Within r2SCAN, the H_i–F_O center in baddeleyite (O2Zr) (O site (3 × Zr, 2.05–2.16 Å), q = 0) (remark: such values missed their lab check, which had only other elements) is found to have a Zr 3d binding energy shift relative to defect-free bulk in the initial-state approximation (single atom 5.3 Å from the defect centre) of -0.15 eV.

The F_O–C_O center in ordered Hf0.5Zr0.5O2 (Pc) (polar orthorhombic host with alternating hafnium and zirconium (001) planes, -1 charge state, on two oxygen sites, one with 2 Hf neighbors at 2.12–2.24 Å and 2 Zr at 2.15–2.26 Å, one with 2 Zr at 2.03–2.16 Å and 1 Hf at 2.13 Å) was studied in r2SCAN (remark: such values missed their lab check, which had only other elements), where its Zr 3d binding energy shift relative to defect-free bulk in the initial-state approximation (single atom 1.8 Å from the defect centre) equals -0.98 eV, its Zr 3d binding energy shift relative to defect-free bulk in the initial-state approximation (single atom 2.7 Å from the defect centre) equals -0.85 eV and its Zr 3d binding energy shift relative to defect-free bulk in the initial-state approximation (single atom 3.3 Å from the defect centre) equals 0.12 eV.